According to LAK on r2SCAN geometries, an In atom (bonded to 5 O; to 6 O without the defect; 2.23 Å from the defect) at an O vacancy (charge +2; the missing O was bonded to 1 In, 1 Ga and 1 Zn; nearest metals In at 2.2 Å, Ga at 2.5 Å, Zn at 2.7 Å, Zn at 3.0 Å and Ga at 3.8 Å) in amorphous In-Ga-Zn oxide (In:Ga:Zn = 1:3:2) (remark: such values missed their lab check, which had only other elements; a learned potential made the glass; includes a lasting rearrangement of the glass) has a quadrupole coupling C_Q of ¹¹⁵In of -367 MHz.
At the HSE06 on r2SCAN geometries level, an In atom (bonded to 6 O; to 5 O without the defect; 2.76 Å from the defect) at interstitial H (charge -1; as a hydroxyl; nearest metals Ga at 2.5 Å, Ga at 2.6 Å, In at 2.7 Å, In at 2.7 Å and In at 2.8 Å) in a-In–Ga–Zn–O with cation ratio In:Ga:Zn = 2:1:1 (remark: such values missed their lab check, which had only other elements; a learned potential made the glass; metals trap two of the electrons, and in HSE06 such forms are almost never as stable as charge +1; includes a lasting rearrangement of the glass) shows a quadrupole coupling C_Q of ¹¹⁵In of 243 MHz.
At the LAK on r2SCAN geometries level, an In atom (bonded to 5 O; 3.85 Å from the defect) at an O vacancy (charge 0; the missing O was bonded to 1 In and 3 Zn; nearest metals In at 1.2 Å, Zn at 2.0 Å, Zn at 2.4 Å, Zn at 2.8 Å and Zn at 3.3 Å) in amorphous In-Ga-Zn oxide (In:Ga:Zn = 3:1:1) (remark: such values missed their lab check, which had only other elements; a learned potential made the glass) shows a quadrupole coupling C_Q of ¹¹⁵In of -100 MHz.
According to DFT (r2SCAN), an In atom (bonded to 6 O; 3.75 Å from the defect) at an O vacancy (charge 0; the missing O was bonded to 3 In and 1 Zn; nearest metals In at 1.3 Å, In at 2.1 Å, Zn at 2.2 Å, In at 2.9 Å and Ga at 3.0 Å) in InGaZnO4 in the amorphous state (remark: such values missed their lab check, which had only other elements; a learned potential made the glass) has a quadrupole coupling C_Q of ¹¹⁵In of 229 MHz and a field-gradient asymmetry η of 0.12.
According to HSE06 on r2SCAN geometries, an In atom (with a share of the trapped electrons; neighbours O at 2.10, 2.21 and 2.23 Å; nearest metal Zn at 2.60 Å; 4.26 Å from the defect) at interstitial H (charge -1; as a hydroxyl; nearest metals Zn at 2.3 Å, Zn at 2.3 Å, Zn at 2.6 Å, Zn at 2.7 Å and Zn at 2.9 Å) in amorphous InZnO_x (In/Zn = 1/5) (remark: such values missed their lab check, which had only other elements; a learned potential made the glass; it may ionize in a larger cell; metals trap two of the electrons, and in HSE06 such forms are almost never as stable as charge +1) has a quadrupole coupling C_Q of ¹¹⁵In of -304 MHz and a field-gradient asymmetry η of 0.32.
According to LAK on r2SCAN geometries, an In atom (bonded to 6 O; 3.87 Å from the defect) at an O vacancy holding one H (charge +1; as H on metal; the missing O was bonded to 1 In and 3 Zn; nearest metals Zn at 1.6 Å, Zn at 2.3 Å, In at 2.3 Å, Zn at 2.9 Å and Zn at 3.6 Å) in amorphous InZnO_x (In/Zn = 1/2) (remark: such values missed their lab check, which had only other elements; a learned potential made the glass; includes a lasting rearrangement of the glass) has a quadrupole coupling C_Q of ¹¹⁵In of -154 MHz.
At the LAK on r2SCAN geometries level, an In atom (bonded to 5 O; to 6 O without the defect; 2.10 Å from the defect) at an O vacancy holding one H (charge -1; as H on metal; the missing O was bonded to 3 In and 1 Zn; nearest metals In at 1.7 Å, In at 2.1 Å, In at 2.5 Å, In at 2.7 Å and Zn at 3.7 Å) in a-In–Ga–Zn–O with cation ratio In:Ga:Zn = 3:1:2 (remark: such values missed their lab check, which had only other elements; a learned potential made the glass; it may ionize in a larger cell; metals trap two of the electrons, and in HSE06 such forms are almost never as stable as charge +1; the sign means little, as η is near 1) shows a quadrupole coupling C_Q of ¹¹⁵In of 195 MHz.
At the DFT (r2SCAN) level, an In atom (bonded to 5 O; 2.09 Å from the defect) at an O vacancy (charge +2; the missing O was bonded to 3 In and 1 Zn; nearest metals In at 2.1 Å, In at 2.2 Å, Zn at 2.4 Å, In at 2.8 Å and Zn at 3.5 Å) in amorphous In-Ga-Zn oxide (In:Ga:Zn = 1:1:2) (remark: such values missed their lab check, which had only other elements; a learned potential made the glass; includes a lasting rearrangement of the glass) shows a quadrupole coupling C_Q of ¹¹⁵In of 242 MHz and a field-gradient asymmetry η of 0.82.